First-principles data

Q: What does HSE06 give for S on C's site next to vanadium (V, which isn't a vacancy) on Si's site in 4H-SiC in P63mc (4H polytype, charge +2, spin 1/2, on the quasi-cubic site of C and the quasi-cubic site of Si, about Cs symmetry, nucleus: C with 3 Si at 1.86 to 1.87 Å and 1 V at 1.95 Å, 1.95 Å from the atom with the most spin, mean of 2 alike)?
A: The ¹³C isotropic hyperfine parameter a_iso is -14.0 MHz, the axial component b of the carbon-13 hyperfine tensor (A∥ = a + 2b) is 3.20 MHz, the site spin magnetisation (Voronoi-cell integration) is 0.005 electrons, the s-projected spin magnetization within the atom's PAW sphere is -0.002 electrons and the spin-up minus spin-down p occupation in the atom's PAW sphere is -0.005 electrons.

Q: What does DD-PBE0 on HSE06 geometries give for Os on C's site in C in Fd-3m (charge +1, spin 1/2, about D2d symmetry, nucleus: C with 4 C at 1.53 to 1.55 Å, 3.93 Å from the atom with the most spin, mean of 4 alike)?
A: The ¹³C isotropic hyperfine parameter a_iso is 4.48 MHz, the axial component b of the carbon-13 hyperfine tensor (A∥ = a + 2b) is 1.12 MHz and the site spin magnetisation (Voronoi-cell integration) is 0.007 electrons.